Formula, Symmetry, Case, Method, Remark, Result
lanthanum platinum indium oxide (LaPtInO6), P312, at the lattice parameters of LaPtAlO6, optB88-vdW, -, electronic DOS in a window of about ±0.2 eV centered on the Fermi energy 0.857 states/eV per atom
Pt-Cu compound Pt2Cu7, P-31m, -, EAM (force field), -, "C44 42.39 GPa; νH 0.346; speed of sound (longitudinal, polycrystalline) 4.017 km/s; polycrystalline shear wave velocity 1.948 km/s; Debye temperature derived from elastic moduli 285.1 K"
In-Ga-Sn compound In3GaSn4, Cmmm, -, r2SCAN-L, doubtful: it includes the strain energy of another functional's geometry, heat of formation 0.12 eV/atom
Mg2AsBiO6, R3, at the lattice parameters of Mg2ScBiO6, HSE06 hybrid DFT, -, electron band mass 0.70 m_e
Ta2CoIrGe2, Pmc21, -1.2% biaxial strain in the (100) plane, r2SCAN meta-GGA, -, mean atomic volume 14.5 Å^3/atom
Ta-Mo compound TaMo15, Pm-3m, -, HSE06 hybrid DFT, -, electronic DOS in a window of about ±0.4 eV centered on the Fermi energy 0.448 states/eV per atom
Pt2AgAuGa4, Pm, -, DFT (PBEsol), -, electronic DOS in a window of about ±0.2 eV centered on the Fermi energy 0.265 states/eV per atom
Y8Te3, R-3m, at 8 GPa, mBEEF, -, electronic DOS in a window of about ±0.4 eV centered on the Fermi energy 0.948 states/eV per atom
Cd2Hg3S2Se3, Cm, "biaxial ε∥ = -1.2%, (100) plane", Stillinger-Weber (force field), -, strain energy per atom 2.435 meV atom⁻¹; average of the two in-plane principal stresses (tension taken as positive) -1.205 GPa
NaSrHfNbO6, F-43m, "biaxial ε∥ = +3%, (001) plane", LAK, -, mean atomic volume 14.2 Å^3/atom
Mn-Ni-Sn compound Mn2NiSn, P4/mmm, -, DFT (PBEsol), -, heat of formation 0.03 eV/atom
Cu3Se2, R32, on the lattice of Pd3Se2, SevenNet-l3i5 (machine-learned potential), -, "C44 11.99 GPa; νH 0.308; speed of sound (longitudinal, polycrystalline) 2.835 km/s; polycrystalline shear wave velocity 1.494 km/s; Debye temperature derived from elastic moduli 184.1 K"
Mg-Pd-Cu compound Mg4PdCu3, P4/mmm, -, DFT-LDA, -, mean atomic volume 14.5 Å^3/atom
Ru-Ni-Al compound Ru3NiAl4, Cmmm, -, PET-OMat-S (machine-learned potential), -, K0 181 GPa
tin bismuth scandium selenide (Sn2BiScSe5), Cmc21, -, DFT (PBEsol), -, ρ 5.985 g/cc; mean NN distance 2.755 Å; cell parameter a 3.950 Å; lattice constant b 17.17 Å; unit-cell parameter c 14.50 Å; mean distance d_avg of the 6 nearest atoms from the Sc site 2.721 Å
Cu-Au-Sn compound Cu9AuSn2, P4/mmm, -, r2SCAN meta-GGA, -, "C33 172.2 GPa; C44 68.87 GPa; νH 0.340; speed of sound (longitudinal, polycrystalline) 4.452 km/s; polycrystalline shear wave velocity 2.193 km/s; Debye temperature derived from elastic moduli 306.4 K"